Computed values

At the r2SCAN level, Mg3InSn (P21/m) shows a nearest neighbours (Mg–In) of 2.94 Å and a nearest neighbours (Mg–Sn) of 2.96 Å.
According to r2SCAN, Tb6Ni2Sn (Immm) has a plasma frequency of 1.78 eV, a rms Fermi velocity of 1.89 ×10⁵ m/s, a resistivity times mean free path of 32.2 ×10⁻¹⁶ Ω m², a lowest plasma frequency of 1.57 eV, a highest plasma frequency of 1.92 eV and a resistivity times mean free path along best axis of 29.3 ×10⁻¹⁶ Ω m².
At the r2SCAN level, Mg5Ga4Al (P4/mmm) shows a unscreened plasma energy of free electrons of 9.09 eV, a least unscreened plasma energy over polarisations of 7.98 eV, a lowest plasmon of 13.26 eV, a plasmonic quality −ε1/ε2 at 633 nm of 0.59, a sunlight absorbed by an opaque piece of 18 % and a daylight through a 10 nm film of 13 %.
At the r2SCAN level, Y2Rh3Ge (R-3m) shows a plasma frequency of 4.36 eV, a rms Fermi velocity of 4.97 ×10⁵ m/s, a resistivity times mean free path of 13.5 ×10⁻¹⁶ Ω m², a lowest plasma frequency of 3.48 eV, a highest plasma frequency of 5.74 eV and a resistivity times mean free path along best axis of 8.19 ×10⁻¹⁶ Ω m².